Computed values

At the PET-OMat-S (machine-learned potential) level, MnFe₂Pd₄Ni₅ [Pmm2, No. 25] shows a lowest Γ-point phonon frequency excluding acoustic modes (imaginary reported as negative) of 84.92 cm-1.
At the PET-OMat-S (machine-learned potential) level, HfTi₆C₇ [R3̄m, No. 166] shows a lowest Γ-point phonon frequency excluding acoustic modes (imaginary reported as negative) of 84.47 cm-1.